formula & symmetry & case & functional & remark & result & measured \\
\hline
MgCdZnS3 & P3m1, No. 156 & -2.4% biaxial strain in the (0001) plane & r2SCAN & - & a-axis length 3.882 Å; c 10.02 Å; mass per unit volume 3.789 g/cm^3; average nearest-neighbour interatomic distance 2.391 Å; d_min(Cd–first shell) 2.497 Å; maximum first-shell bond length around cadmium 2.522 Å & - \\
BaAgAuF6 & C2, No. 5 & +6.75% shear strain between [001] and [010] & r²SCAN+D3(BJ)-ATM & - & total energy per atom referenced to zero strain 0.216 meV per atom; tangential stress 0.079 GPa & - \\
Ba2SrCaAu & P4/mmm, No. 123 & - & r2SCAN & - & calculated bandgap 0.00 eV & - \\
BaMgAlSn2 & I-4m2, No. 119 & +1.5% shear strain between [001] and [100] & PBEsol & without LO-TO splitting & highest Γ-point phonon frequency 238 cm-1 & - \\
Ca3ZnO4 & Cmmm, No. 65 & - & r²SCAN+D3(BJ)-ATM & - & ΔE_f -2.79 eV atom⁻¹ & - \\
rhombohedral bismuth ferrite & R3c, No. 161 & +1% biaxial strain in the (10-10) plane & r2SCAN & without LO-TO splitting & highest Γ-point phonon frequency 627 cm-1 & unstrained BiFeO3 (rhombohedral R3c): highest zone-centre phonon = 525 cm⁻¹ (bulk sample, E mode, Raman spectroscopy) \\
ScPt2Si2 & I4/mmm, No. 139 & - & HISS & without LO-TO splitting & highest Γ-point phonon frequency 576 cm-1 & - \\
ZrAg5 & P4/mmm & - & PBEsol & - & ρλ figure of merit for basal-plane transport 9.918 10⁻¹⁶ Ω m²; c-axis resistivity–mean free path product 15.52 10⁻¹⁶ Ω m²; VRH Poisson's ratio 0.365; longitudinal sound velocity v_l (polycrystalline) 4.026 km s⁻¹; shear sound speed (polycrystalline) 1.855 km s⁻¹; Debye characteristic temperature from elastic data 240.0 K & - \\
TaRu2Sb & P4/mmm, No. 123 & on the lattice of HfRu2Sb & MN15-L & - & DOS within ~0.2 eV of E_F 1.072 states/eV per atom; average Fermi velocity 3.237 10⁵ m/s & - \\
GaTaO4 & Cmmm & +1% uniaxial strain along [100] & PBEsol & without LO-TO splitting & highest Γ-point phonon frequency 801 cm-1 & - \\
CaZrSb2 & R3m, No. 160 & - & r2SCAN & - & calculated bandgap 0.00 eV & - \\
ZrRu2Sb & P4/mmm, No. 123 & - & MS2 & - & ΔE_f -0.50 eV atom⁻¹ & - \\
ZrIn2Si & I4/mmm, No. 139 & - & r2SCAN & - & e-ph resistivity at 300 K (I ∥ ab) 33.48 micro-ohm cm; c-axis ρ_e-ph at 300 K 24.10 micro-ohm cm; electron-phonon coupling strength λ 0.776; electron mean free path λ (300 K) 4.408 nm & - \\
RbBiSTe & R3m, No. 160 & - & rSCAN & - & calculated bandgap 1.63 eV & - \\
orthorhombic zirconium molybdate & - & -0.8% biaxial strain in the (001) plane & PBEsol & - & total energy per atom referenced to zero strain 0.835 meV per atom; mean in-plane stress σ_∥ (positive = tensile) -0.926 GPa & - \\
Si2SeO3 & C2 & - & PBEsol & doubtful: two programs disagree under PBEsol & directionally averaged lattice thermal conductivity κ_L at 300 K 6.841 W/m-K; κ_l,avg (300 K, no isotope scattering) 6.908 W/m-K & - \\